First-principles data

VO2(R), (100) surface plane, 6.8 Å thick film by DFT (PBE) (remark: doubtful: it includes the strain energy of another functional's geometry) → surface energy per unit area 0.52 J/m²
PaC2 (001) in No. 139, 15.2 Å thick film by MACE-MPA-0 (machine-learned potential) → surface energy per unit area 1.87 J/m²
HfSe2 (001) in No. 14, 6.6 Å thick film by r2SCAN meta-GGA → surface energy per unit area 0.35 J/m²
rhombohedral In2O3 (0001), 7.4 Å thick film by DFT (PBE) → surface energy per unit area 0.98 J/m²
Nb3TiO8 (010) in No. 65, 6.9 Å thick film by PW91 (remark: doubtful: it includes the strain energy of another functional's geometry) → surface energy per unit area 0.74 J/m²
HfTiN2 in P4/mmm, (110) surface, 6.6 Å film by RPBE (remark: doubtful: it includes the strain energy of another functional's geometry) → surface energy per unit area 1.00 J/m²
Sc2Pt3Si2 in Pbam, (010) surface, 8.7 Å film by vdW-DF-cx (remark: doubtful: it includes the strain energy of another functional's geometry) → surface energy per unit area 2.17 J/m²
V2SbTeS (010) in No. 11, 8.3 Å thick film by DFT (PBEsol) → surface energy per unit area 1.10 J/m²
ordered Cd0.4Zn0.6S0.6Te0.4 (11-20) in No. 160, 6.1 Å thick film by SevenNet-l3i5 (machine-learned potential) → surface energy per unit area 0.19 J/m²
PtNiGa2 in P4/mmm, (110) surface, 8.5 Å film by revPBE (remark: doubtful: it includes the strain energy of another functional's geometry) → surface energy per unit area 0.42 J/m²
TaMo (100) in No. 65, 6.4 Å thick film by DFT (PBEsol) → surface energy per unit area 3.68 J/m²
CoNiAl2 (100) in No. 139, 6.1 Å thick film by DFT (PBE) → surface energy per unit area 1.75 J/m²
InGa2P3 (100) in No. 44, 7.9 Å thick film by DFT (PBEsol) → surface energy per unit area 0.77 J/m²
Si2N2O (010) in No. 36, 11.0 Å thick film by r2SCAN meta-GGA (remark: doubtful: it includes the strain energy of another functional's geometry) → surface energy per unit area 2.28 J/m²
Au2O3 (010) in No. 43, 12.8 Å thick film by MACE-MPA-0 (machine-learned potential) → surface energy per unit area 0.96 J/m²
rock salt NbC (001) in No. 225, 6.7 Å thick film by MEAM (force field) → surface energy per unit area 2.51 J/m² [experiment: NbC (Fm-3m): mean surface energy 2.35 J/m²]
B2 AuZn in Pm-3m, (110) surface, 11.2 Å film by DFT (PBE) → surface energy per unit area 0.71 J/m²
δ-AuSn (11-20) in No. 194, 4.3 Å thick film by PET-MAD-S 1.6 (machine-learned potential) → surface energy per unit area 0.60 J/m²
ordered In0.5Ga0.5Sb0.5As0.5 (11-20) in No. 156, 4.4 Å thick film by DFT (PBEsol) (remark: doubtful: it includes the strain energy of another functional's geometry) → surface energy per unit area 0.42 J/m²
Nb2AlC MAX phase in P63/mmc, (10-10) surface, 13.4 Å film by DFT (PBEsol) → surface energy per unit area 3.11 J/m²
TiNb2CN2 (110) in No. 107, 6.6 Å thick film by MACE-MPA-0 (machine-learned potential) → surface energy per unit area 1.44 J/m²
SnGeO4 in Cmmm, (010) surface, 13.1 Å film by DFT (PBE) (remark: doubtful: it includes the strain energy of another functional's geometry) → surface energy per unit area 0.93 J/m²
GeSiO4 in P21/c, (001) surface, 7.0 Å film by SevenNet-l3i5 (machine-learned potential) → surface energy per unit area 1.40 J/m²
PbGeSi4 (11-20) in No. 156, 8.1 Å thick film by DFT (PBE) → surface energy per unit area 0.84 J/m²